## 4H-SiC [P63mc], vacancy on C's site, 4H polytype, hexagonal (h) C site, charge +2, no free-carrier scattering, 1e20 defects/cm³, averaged over directions
HSE06 (partly with r²SCAN force constants) + T-matrix and Boltzmann transport results
remark: the same calculation in r2SCAN missed its lab check on dopants that give free carriers; the defect's scattering is probably a little low; from a small supercell, whose images affect the defect strongly; a lower structure may have been missed; this charge state may not be the stable one
κ$_{ph}$ at T = 200 K: 313 W m⁻¹ K⁻¹
κ$_{ph}$ at T = 400 K: 140 W m⁻¹ K⁻¹
κ$_{ph}$ at T = 600 K: 96.3 W m⁻¹ K⁻¹

## wurtzite AlN [P63mc], Cd on Al's site, charge -1, no free-carrier scattering, 1e20 defects/cm³, averaged over directions
PBEsol (partly with r²SCAN force constants) + T-matrix and Boltzmann transport results
remark: the same calculation in r2SCAN missed its lab check on dopants that give free carriers; the defect's scattering is probably a little low; from a small supercell, whose images affect the defect strongly
κ$_{ph}$ at T = 200 K: 160 W m⁻¹ K⁻¹
κ$_{ph}$ at T = 400 K: 97.6 W m⁻¹ K⁻¹
κ$_{ph}$ at T = 600 K: 70.7 W m⁻¹ K⁻¹

## rhombohedral indium gallium zinc oxide (ZnInGaO$_4$) [R3m], vacancy on the O sublattice, ordered model, (3 Ga + 1 Zn)-coordinated O site, charge +2, no free-carrier scattering, 1e20 defects/cm³, averaged over directions
HSE06 (partly with r²SCAN force constants) + T-matrix and Boltzmann transport results
remark: the same calculation in r2SCAN missed its lab check on dopants that give free carriers; the defect's scattering is probably a little low; the change in the bonds probably reaches beyond the atoms calculated; the real, disordered material conducts heat much less well; a lower structure may have been missed; this charge state may not be the stable one
κ$_{ph}$ at T = 200 K: 32.5 W m⁻¹ K⁻¹
κ$_{ph}$ at T = 400 K: 15.1 W m⁻¹ K⁻¹
κ$_{ph}$ at T = 600 K: 9.92 W m⁻¹ K⁻¹

## diamond (carbon), Pd$_{C}$, charge +2, no free-carrier scattering, 1e20 defects/cm³
HSE06 (partly with r²SCAN force constants) + T-matrix and Boltzmann transport results
remark: the same calculation in r2SCAN missed its lab check on dopants that give free carriers; from a small supercell, whose images affect the defect strongly
κ$_{ph}$ at T = 200 K: 772 W m⁻¹ K⁻¹
κ$_{ph}$ at T = 400 K: 535 W m⁻¹ K⁻¹
κ$_{ph}$ at T = 600 K: 470 W m⁻¹ K⁻¹